DFT results

We ran r2SCAN on substitutional Au on the Si site in α-quartz silica (spin state with total moment 1 μB for defect charge -2 and 0 μB for defect charge -3, metastable form of the defect at charge -2) (remark: an unsure charge correction; such values missed their lab check) and found that its Franck–Condon energy E_FC in final charge state -2, from the ground-state geometry of initial charge state -3 is 1.23 eV, its Huang–Rhys factor in charge state -2, starting from the geometry of charge state -3 is 65, its effective mode energy in charge state -2, one-dimensional -2/-3 configuration coordinate is 14 meV, its Franck–Condon energy E_FC in final charge state -3, from the ground-state geometry of initial charge state -2 is 1.36 eV, its Huang–Rhys factor in charge state -3, starting from the geometry of charge state -2 is 64 and its effective mode energy in charge state -3, one-dimensional -2/-3 configuration coordinate is 17 meV.
When the gas-phase reaction Zr(NiPr2)4 → Zr(NiPr2)3 + NiPr2 is calculated with a collision-limit estimate on ωB97M(2)//PBE0-D3(BJ) (remark: not checked against measurements; the functionals disagree widely), the upper-bound log10 k(p→∞) at 200 °C, with k in s⁻¹ is -15.6, the upper-bound log10 k(p→∞) at 300 °C, with k in s⁻¹ is -9.1 and the upper-bound log10 k(p→∞) at 400 °C, with k in s⁻¹ is -4.6.
When the reaction OH* + benzotriazole → C6H4N3* + H2O on amorphous HfO2 with 6.7 OH per nm² (1.19 nm² cell, gas at 10 Pa) is calculated with transition-state theory on r2SCAN+rVV10 (remark: this method missed its lab check on sticking probabilities; a lower path may exist; one patch of a glass that a learned potential made; other bonds change too), the Arrhenius E_a of the reaction from the adsorbed state at 250 °C is 0.30 eV, the log10 of the attempt frequency for reaction from the adsorbed state in s⁻¹ at 250 °C is 13.3, the log10[k(250 °C)/s⁻¹] for the adsorbed precursor state reacting is 10.5 and the log₁₀ of the forward reaction rate per surface site (s⁻¹) at 250 °C, back reaction ignored is 4.3.
When a Ga vacancy near the interface of Al2O3 on GaN(0001) (3.4 Å into the GaN from interface 1, the Ga face, (0001), of GaN against Al2O3, at a site bonded to 4 N) is calculated with TASK (remark: one site in one model; the defect moves or rebonds away from this site; includes a wider rearrangement of the stack; not converged with the cell's size; the same calculation in HSE06 missed its lab check), the +3/+2 trap level above the GaN valence band edge is 0.94 eV and the +2/-3 trap level above the GaN valence band edge is 1.29 eV.
When a C atom (bonded to 2 C and N) of intact adsorbed aniline on Ru(0001), with a quarter layer of O in hcp hollows (2×2) (coverage 0.99 per nm²) is calculated with PBEsol ΔSCF on r2SCAN+rVV10 geometries (remark: its lab check passed, but had no case like this), the binding energy of the C 1s photoemission line (zero at the Fermi level, calibrated using one measured line) is 285.42 eV.
When an O vacancy near the interface of GeO2 on Ge(001) (5.1 Å into the amorphous GeO2 from interface 2, total charge 0, reaction: Ge-Ge + H2 → Ge-H + H-Ge) is calculated with r2SCAN + transition-state theory with a kT/h prefactor (remark: one path at one site in one model; may include a change elsewhere in the stack; not checked against measurements), the log10 of the ZPE-corrected forward rate constant in s⁻¹ at 125 °C is -7.0, the log10 of the ZPE-corrected forward rate constant in s⁻¹ at 400 °C is 1.4, the common logarithm of the zero-point-corrected back-reaction rate in s⁻¹ at 125 °C is -17.2 and the common logarithm of the zero-point-corrected back-reaction rate in s⁻¹ at 400 °C is -4.7.
We ran r2SCAN on O vacancy with added N near the amorphous HfO₂/amorphous In₂O₃ interface (in the amorphous HfO₂, 5.4 Å away from interface 1) (remark: one site in one model; a nearby site is lower; a lower state of another sort isn't counted; a lower structure may be missing; the defect moves or rebonds away from this site; an unsure charge correction; not checked against measurements) and found that its binding energy of N relative to a free N atom (positive if bound), Fermi level at the VBM of amorphous In₂O₃ is 4.32 eV and its N binding energy with E_F at midgap of a-In₂O₃ (free-atom reference, positive = bound) is 3.20 eV.
We ran harmonic transition-state theory on r2SCAN+rVV10//rev-vdW-DF2 on N(CH₃)₂* → CH₃NCH₂* + H* on Mo(111) (remark: the same calculation in rev-vdW-DF2 missed its lab check on barriers) and found that its log10 of the rate constant of the forward reaction in s⁻¹ at 200 °C is 6.7, its log10 of the rate constant of the forward reaction in s⁻¹ at 300 °C is 7.7, its log10 of the rate constant of the forward reaction in s⁻¹ at 400 °C is 8.5 and its common logarithm of the rate constant of the back reaction in s⁻¹ per site, at 300 °C and unit coverages is 3.8.